Simulation summary

MgZnO2 [P-3m1], +2.4% uniaxial strain along [11-20], other dimensions held by r²SCAN (remark: without LO-TO splitting) → highest Γ-point phonon frequency 648 1/cm
CdHgTe2 [P-4m2] by GGA-PBEsol (remark: without LO-TO splitting) → highest Γ-point phonon frequency 147 1/cm
SnSi2Ge3 [Imm2] by SevenNet-0 (machine-learned potential) (remark: without LO-TO splitting) → highest Γ-point phonon frequency 336 1/cm
Cu2WS4, 2D form, +4% uniaxial strain in its plane, at right angles to a shortest lattice vector by PET-OMat-S (machine-learned potential) (remark: without LO-TO splitting) → highest Γ-point phonon frequency 441 1/cm
CuAl3 [C2/m], +2.4% uniaxial strain along [100], other dimensions held by GGA-PBEsol (remark: without LO-TO splitting) → highest Γ-point phonon frequency 341 1/cm
SrAl2HfO6 [P4/mmm] by MACE-MPA-0 (machine-learned potential) (remark: without LO-TO splitting) → highest Γ-point phonon frequency 827 1/cm
GaAlN2 [P3m1], +2% uniaxial strain along [0001], other dimensions held by GGA-PBEsol (remark: without LO-TO splitting) → highest Γ-point phonon frequency 744 1/cm
Pb2SnTiO6 [Pmm2] by SevenNet-l3i5 (machine-learned potential) (remark: without LO-TO splitting) → highest Γ-point phonon frequency 669 1/cm